First-principles data

* Be4EuZn4Al4 [No. 12]: PBE+U formation energy 0.09 eV/atom